1. Ni adatom on W(100): r²SCAN+rVV10 (remark: the slab's magnetism may be an artefact) size of the adatom's Hirshfeld spin moment at the activated state of the easiest hop 0.01 Bohr magnetons